compound & space group & case & functional & remark & result \\
\hline
ordered Mg0.5Zn0.5Se & P-4m2, #115 & P_i center, an ordered alloy & DD-RSH-CAM & a lower state may be missing; a charge may not be stable; this method missed its lab check on levels & ZPL position for hole capture by a center of charge 0 1.97 eV; lattice relaxation energy for hole capture by the 0 charge state 1.54 eV \\
CuAu-I Ga0.5Al0.5As & - & Fe_i center, an ordered alloy & DD-RSH-CAM & a lower state may be missing; a less sure level; this method missed its lab check on levels & zero-phonon energy for electron capture at a centre of charge +2 1.11 eV; Franck–Condon relaxation energy on electron trapping by the +2 charge state 0.39 eV; peak emission energy Eem for electron capture at charge +2 (if radiative) 0.71 eV; photoluminescence linewidth at 300 K for recombination of a conduction-band electron with the defect in charge state +2 0.34 eV \\
ordered In0.5Al0.5P & P-4m2, #115 & Co_i center & r2SCAN with HSE06 band edges & a lower state may be missing & ZPL position for hole capture by a center of charge 0 1.53 eV; lattice relaxation energy for hole capture by the 0 charge state 0.23 eV; avg. phonon energy (h⁺ capture at q = 0) 31 meV; lower bound on the Huang–Rhys factor S for hole capture in charge state 0 7.4; classical nonradiative hole-trapping barrier (defect charge 0 before capture) 1.87 eV; 300 K emission peak width (FWHM) for capture of a VBM hole by the 0 charge state 0.27 eV \\
ordered In0.25Al0.75As & P-43m, #215 & Ta_Al center, an ordered alloy & r2SCAN with HSE06 band edges & - & zero-phonon energy for electron capture at a centre of charge +1 1.09 eV; Franck–Condon relaxation energy on electron trapping by the +1 charge state 0.10 eV; photoluminescence linewidth at 300 K for recombination of a conduction-band electron with the defect in charge state +1 0.17 eV \\